When BeTe (P42/mnm) (-1% uniaxial strain along [110]) is calculated with r2SCAN+D4, the lowest optical phonon at the zone centre (negative if imaginary) is 19.52 cm⁻¹, the mean electronic relative permittivity is 6.562 and the long-wavelength refractive index (mean over directions) is 2.562. In experiments on unstrained BeTe (F-43m), the refractive index is 2.65 (at 589 nm). In experiments on unstrained BeTe (zinc blende, F-43m), the electronic permittivity is 7 (298 K, infrared reflection).